First-principles data

gas-phase ligand exchange Cu(hfac)(vtms) + BH3 → CuH(vtms) + BH2OC(CF3)(CHC(CF3)(O)), hfac: hexafluoroacetylacetonate, vtms: vinyltrimethylsilane, SiC5H12
functional: PW6B95-D3(BJ)//ωB97X-D3(BJ)
remark: not checked against measurements
enthalpy of the singlet transition state for step 2 of 2 relative to the separated reactants at 298 K: -59.3 kJ mol⁻¹

exchange reaction ScBr3(g) + SiH2Cl2(g) → ScHBr2(g) + SiHBrCl2(g)
functional: CCSD(T)//ωB97X-D3(BJ)
remark: not checked against measurements; its basis overbinds saddles with such heavy atoms, so the barrier is probably too low
enthalpy of the singlet transition state for step 1 of 2 relative to the separated reactants at 298 K: 41.3 kJ mol⁻¹

RuCl2(CO)2 + N2H4 → Ru(NH2)2Cl2(CO)2 (gas phase, oxidative addition)
functional: r2SCAN-D4//ωB97X-D3(BJ)
remark: the same calculation in ωB97M-V missed its lab check on activation energies; spin-contaminated
enthalpy of the singlet transition state for step 2 of 2 relative to the separated reactants at 298 K: -1.2 kJ mol⁻¹

vapor-phase addition of BCl3 to the niobium complex Nb((CH3)3CN)(N(CH3)2)3 to form Nb(BCl2NC(CH3)3)(N(CH3)2)3Cl
functional: PW6B95-D3(BJ)//ωB97X-D3(BJ)
remark: not checked against measurements
enthalpy of the singlet transition state for step 1 of 2 relative to the separated reactants at 298 K: -7.0 kJ mol⁻¹

Mo(CH2CHCHCH2)2 + H2 → MoH2(CH2CHCHCH2)2 (gas phase, oxidative addition)
functional: r2SCAN-D4//ωB97X-D3(BJ)
remark: the same calculation in ωB97M-V missed its lab check on activation energies; a lower saddle may exist
enthalpy change from the isolated reactants to the transition state of step 1 of 2 on the S = 1 surface at 298 K: 2.3 kJ mol⁻¹

gas-phase silylation reaction Pt(acac)2 + SiHCl3 ⟶ Pt(SiCl3)(acac) + H(acac), Hacac: acetylacetone (enol), acac: acetylacetonate
functional: PBE0-D3(BJ)//ωB97X-D3(BJ)
remark: not checked against measurements
enthalpy of the singlet transition state for step 2 of 2 relative to the separated reactants at 298 K: 27.6 kJ mol⁻¹

exchange reaction Rh(CH2CHCH2)3(g) + TiCl4(g) → Rh(CH2CHCH2)2Cl(g) + Ti(CH2CHCH2)Cl3(g)
functional: PBE0-D3(BJ)//ωB97X-D3(BJ)
remark: not checked against measurements; part of the path wasn't followed, so the barrier may be higher; a lower saddle may exist
enthalpy of the singlet transition state for step 1 of 2 relative to the separated reactants at 298 K: 54.2 kJ mol⁻¹

exchange reaction MoO2Cl2(g) + In(CH3)3(g) → MoO2(CH3)Cl(g) + In(CH3)2Cl(g)
functional: PW6B95-D3(BJ)//ωB97X-D3(BJ)
remark: not checked against measurements; DFT didn't confirm the whole path; part of the path wasn't followed, so the barrier may be higher
enthalpy of the singlet transition state relative to the separated reactants at 298 K: -9.3 kJ mol⁻¹

the gas-phase ligand exchange Mo(N(CH3)2)4 + AlH3 → MoH(N(CH3)2)3 + AlH2(N(CH3)2)
functional: PW6B95-D3(BJ)//ωB97X-D3(BJ)
remark: not checked against measurements
enthalpy of the singlet transition state for step 2 of 2 relative to the separated reactants at 298 K: -118.5 kJ mol⁻¹

the gas-phase ligand exchange Ru(CH3)Cp(CO)2 + GeH4 → RuHCp(CO)2 + GeH3CH3
functional: PBE0-D3(BJ)//ωB97X-D3(BJ)
remark: not checked against measurements; part of the path wasn't followed, so the barrier may be higher; a far lower saddle may exist
enthalpy of the singlet transition state for step 2 of 2 relative to the separated reactants at 298 K: 170.4 kJ mol⁻¹

ligand exchange Mo(N(CH3)2)4 + Si2H6 → MoH(N(CH3)2)3 + CH3N(CH3)SiH2SiH3 in the gas phase
functional: ωB97M-V//ωB97X-D3(BJ) (ωB97X-V for some structures)
remark: not checked against measurements
enthalpy change from the isolated reactants to the transition state of step 2 of 2 on the S = 1 surface at 298 K: 40.9 kJ mol⁻¹